Experimentally, Cs2PdBr6 (Fm-3m) has a band gap of 1.6 eV (vacancy-ordered perovskite, direct). With WC, we obtain for vacancy-ordered double perovskite Cs₂PdBr₆ (space group #225) a computed band gap of 0.6 eV. Calculations on AgInAu₂Sn (space group #156) (-2.4% equibiaxial strain in (10-10)) with PBE yield a lattice constant c of 5.975 Å, a density of 10.89 g/cm³, a mean distance to the nearest neighbour of 2.791 Å, a shortest distance from Sn to its first shell of neighbours of 2.813 Å, a longest distance from Sn to its first shell of neighbours of 3.776 Å and a strain normal to the (10-10) plane of 4.356 %. With r2SCAN, we obtain for B3AsSb2 (space group I-4m2) a density of 5.836 g/cm³, a mean distance to the nearest neighbour of 2.192 Å, a lattice constant a of 3.607 Å, a lattice constant c of 15.34 Å and a mean distance from the B site to its 4 nearest neighbours of 2.212 Å. Calculations on anatase-type ZrO₂ (space group #141) (-1% equibiaxial strain in (110)) with PBEsol yield a strain normal to the (110) plane of 1.285 %.